compound, symmetry, system, theory, remark, result
Ti4Ru, R-3m, "(11-20) surface plane, 8.8 Å film", vdW-DF, -, work function 3.67 eV
BaSeS, Cmcm, "neutral missing barium atom (v(Ba)), 30-atom cell", r2SCAN+D3(BJ), -, mean outward shift of the defect site's first shell of neighbours 0.089 Å; largest shift of a host atom 0.183 Å
Hf3Zr2Se6Te4, P3m1, -, GGA-PBEsol, -, density of states within about 0.4 eV of the Fermi level 0.233 states/eV per atom
ordered Mg0.75Zn0.25O, P-43m, "neutral antisite zinc on the magnesium sublattice (Zn(Mg)), 32-atom cell, from the pure elements", r²SCAN, -, formation energy 2.44 eV
ordered W0.5Mo0.5Al, P4mm, "(110) surface plane, 4.6 Å film", LDA, -, density of states within about 0.2 eV of the Fermi level 0.400 states/eV per atom
Ba2EuNbO6, I4/m, "neutral O vacancy (4-fold site), 30-atom cell, from the pure elements", SevenNet-0 (machine-learned potential), -, formation energy 2.36 eV
Yb4H4Br3Cl, I4mm, -, GGA-PBEsol, -, volume 18.1 Å³/atom
LaScZn4, F-43m, "neutral missing zinc atom (v(Zn)), 24-atom cell, from the pure elements", HSE06, doubtful: it includes the strain energy of another functional's geometry, formation energy 1.40 eV